DFT results

| formula | system | theory | remark | q_W (IAO, ground state) [e] |
|---|---|---|---|---|
| single-layer WSe2 with an amorphous Al2O3 overlayer | W atom (bonded to 6 Se at 2.52 to 2.53 Å; 3.2 Å into the monolayer WSe2 from the interface) in a stack | HSE06 on HSE06+D3(BJ) geometries | one small model of the interface | 0.32 |